Simulation summary

[GGA-PBE] Ti2NbAlC2 (P3m1), at 3 GPa: volume = 12.8 Å³ per atom